compound & case & method & remark & result \\
\hline
the reaction CH2C(CH)OH* → CH2C(CH)O* + H* on Ru(0001) & - & RPBE//rev-vdW-DF2 & not checked against measurements & reaction energy (each species adsorbed separately) -0.15 eV \\
O vacancy near the interface of monoclinic HfO₂(001) on amorphous SiO₂ & 1.7 Å into the monoclinic HfO2 from interface 2, at a site bonded to 3 Hf & hybrid DFT (HSE06) & one site in one model & net spin moment (charge state 0) 0.00 μB; shortest distance across the vacancy, Hf-Hf (charge state 0) 3.42 Å \\